crystal  symmetry  system  functional  remark  classical activation energy for electron capture at charge 0, from the CC diagram [eV]  electron capture barrier from Marcus theory (initial charge state 0) [eV]
monoclinic HfO2  P21/c  Re on Hf's site, net spin 3 μB at charge 0 and 2 μB at charge -1  r²SCAN  such barriers missed their lab check, and real ones can be far lower  0.00  0.00